{"compound": "α-AlF3(01-12) carrying one AlF3 adspecies", "system": "reaction Al(acnac)2* + F* + Hacnac(g) → Al(acnac)3* + HF(g) (acnac = 4-iminopent-2-en-2-olate) at the added Al atom (originally bonded to 5 F), in-plane supercell area: 1.92 nm2", "method": "r2SCAN+rVV10", "remark": "not checked against measurements; a state may be metastable; crowded by its periodic images", "reaction energy of the ligand uptake step [eV]": -0.28}